Simulation summary

At the DFT-r2SCAN level, MnIrSn (No. 216) shows a G-modulus of 46 GPa and a Young modulus of 124 GPa.
According to DFT-r2SCAN, LiHf2Ta3P6 (No. 193) has a G-modulus of 88 GPa and a Young modulus of 218 GPa.
According to DFT-r2SCAN, Mo4Al3Ge5 (No. 1) has a G-modulus of 119 GPa and a Young modulus of 292 GPa.
According to DFT-r2SCAN, YTa2N4 (No. 63) has a G-modulus of 165 GPa and a Young modulus of 410 GPa.
At the DFT-r2SCAN level, K4PtHf4O12 (P-3m1) shows a G-modulus of 70 GPa and a Young modulus of 182 GPa.
According to r²SCAN+rVV10, PtAg2H2 (Cmcm) has a G-modulus of 16 GPa and a Young modulus of 45 GPa.
At the r²SCAN+rVV10 level, Ir5Se8 (No. 12) shows a G-modulus of 49 GPa and a Young modulus of 124 GPa.
At the DFT-r2SCAN level, ZnPd3O7 (No. 2) shows a G-modulus of 45 GPa and a Young modulus of 118 GPa.
According to DFT-r2SCAN, TaReTe (No. 216) has a G-modulus of 70 GPa and a Young modulus of 187 GPa.
At the r²SCAN+rVV10 level, half-Heusler HfIrSb shows a G-modulus of 80 GPa and a Young modulus of 208 GPa.
According to DFT-r2SCAN, TlLa2I2 (No. 166) has a G-modulus of 6 GPa and a Young modulus of 16 GPa.
According to DFT-r2SCAN, hexagonal delafossite CuScO2 has a G-modulus of 49 GPa and a Young modulus of 133 GPa.